Simulation summary

| crystal | case | method | remark | ΔE_seg (reference: solute at its most stable site in bulk W, negative = favourable) [eV] |
|---|---|---|---|---|
| interstitial O at the asymmetric 52.2° grain boundary (3 -4 0)/(2 -11 10) (Σ75) in bcc W | site ranked 2 of 117 from the most stable by a learned potential, 0.66 solute atoms per nm² | r2SCAN | not checked against measurements | -3.32 |